At the RPBE on rescaled r2SCAN geometries level, the bound N–vacancy pair, with the vacancy on the Si site, in tetragonal WSi₂ (I4/mmm, no. 139) (N next to 1 Si and 4 W) (remark: not checked against measurements) shows a binding energy of interstitial N to the vacancy (positive if they attract, without zero-point energy) of 1.44 eV and a binding energy of interstitial N to the vacancy (positive if they attract, with zero-point energy from r2SCAN) of 1.48 eV.
According to B2GP-PLYP-D3(BJ)//ωB97X-D3(BJ), the gas-phase dissociative electron attachment e⁻ + BMe2(OPh) → BMe(OPh)⁻ + CH3 (remark: not checked against measurements) has a thermochemical threshold energy at 0 K of 4.03 eV.
According to HSE06, As on Te's site in Bi3SbTe6 (R-3m) (an ordered alloy, on the 6c site with 3 Bi neighbours at a mean 3.07 Å) (remark: this method missed its lab check) has a highest stable charge of 0.00 e and a lowest stable charge of -1 e.
According to r2SCAN on r2SCAN+rVV10 geometries, an O atom (in H5O3Si2; bonded to H and O; accepting an H bond from O, donating an H bond to O) of the adsorbed product of the step O-SiH2(SiH3)* + O3 → O-SiH(SiH3)(OOOH)* (earlier: Si3H8 binds at O-H and loses SiH3 as SiH4) on α-cristobalite SiO₂(101) surface with 4.9 single silanol groups per nm² (coverage 0.61 per nm²) (remark: the product may have lower forms; less sure, as electrons probably drifted into a level that the hole pulls down) has a Bader charge of O (with the core hole, counting its charge) of -0.39 e and an adsorbate's gain of Bader electrons with the core hole (which overstates the charge transfer) of 0.12.
At the LAK on r2SCAN geometries level, a Ga atom (neighbours O at 1.83, 1.85 and 1.87 Å; H at 1.52 Å; nearest metal Ga at 2.83 Å; 1.52 Å from the defect) at an O vacancy holding two H (charge 0; as two H on metals; the missing O was bonded to 3 Ga; nearest metals Ga at 1.9 Å, Ga at 1.9 Å, Ga at 2.1 Å, Ga at 3.1 Å and Ga at 3.6 Å) in amorphous InGaO_x (In/Ga = 1/5) (remark: such values missed their lab check; a learned potential made the glass) shows a quadrupole coupling C_Q of ⁷¹Ga of -30.6 MHz and a field-gradient asymmetry η of 0.68.
According to r2SCAN+rVV10 + harmonic transition-state theory on rescaled r2SCAN geometries and vibrations, S migration by the interstitial mechanism in Ru2Al3 (I4/mmm) (in the fastest direction, within the (001) plane) (remark: not checked against measurements; most of the impurity would be trapped at vacancies, so a measured diffusivity would be lower) has a log10 of the diffusivity in m²/s (100 °C) of -38.3, a log10 of the diffusivity in m²/s (400 °C) of -24.1, a log10 of the diffusivity in m²/s (800 °C) of -17.5, an activation energy of diffusion (Arrhenius slope at 400 °C) of 2.36 eV and a log10 of the diffusion prefactor D0 in m²/s (400 °C) of -6.4.
According to TASK on r2SCAN+rVV10 geometries, 2H-MoS2 (P63/mmc) with Zr on 12.5% of the Mo sites (2.3×10²¹ cm⁻³) (bulk layered crystal, periodic array of neutral dopants, at the undoped r2SCAN+rVV10 lattice, no spin-orbit coupling) (remark: not checked against measurements) has a shift on doping of the lowest level into which the valence band edge splits of -0.667 eV, a spectral weight of the lowest level into which the valence band edge splits of 16 %, a shift on doping of the second-lowest level into which the valence band edge splits of 0.361 eV and a spectral weight of the second-lowest level into which the valence band edge splits of 80 %.
At the HSE06 on r2SCAN+rVV10 geometries level, a substrate-free HfO₂ film 8 cation layers thick, cut parallel to the (110) plane of the tetragonal P42/nmc crystal (indexed on a 3.6 × 3.6 × 5.2 Å cell, with 2 × (O replaced by 2 F) on each face per 26 Å² cell) (remark: not checked against measurements; the bare film is only metastable; it may have no barrier to the lower form; only metastable) shows an energy change from the bare film (per O replaced by 2 F, taking up HF and giving off H2O, negative if favorable) of -2.584 eV and a change in ionisation energy from the bare film (from the bulk band edge, mean of both faces) of 0.06 eV.